| Crystal | Space group | Case | Functional | Remark | Result |
|---|---|---|---|---|---|
| Cs3RbAu2AsP | Pm | - | PET-MAD-S 1.6 (machine-learned potential) | - | atomic volume 35.2 A^3/atom |
| trigonal Zr2SnPtSe8 | P3m1 | - | r²SCAN+D3(BJ) | - | atomic volume 24.6 A^3/atom |
| tetragonal zircon bismuth orthovanadate | - | biaxially strained by -1.6% in the (001) plane | hybrid DFT (HSE06) | - | calculated energy band gap 3.56 eV |
| rhombohedral InSbO3 | R3m | - | DFT-PBEsol | - | Debye temperature ΘD from the average sound velocity 269.7 K |
| cubic Rb2NaIrF6 | Fm-3m | - | rev-vdW-DF2 | - | calculated energy band gap 2.18 eV |
| tetragonal TiMoN | P4/nmm | - | r²SCAN+SOC | - | atomic volume 11.8 A^3/atom |
| rhombohedral Ca2AuZn3 | R-3m | - | HSEsol+SOC | - | average DOS within approximately ±0.2 eV of the Fermi level 0.457 states/eV per atom |
| orthorhombic SiSSe | Ima2 | biaxially strained by +2% in the (010) plane | DFT (LDA) | doubtful: it relaxed to a cell whose proportions differ from the given one's by over 8% | lowest Γ-point phonon frequency excluding acoustic modes (imaginary reported as negative) 59.58 1/cm |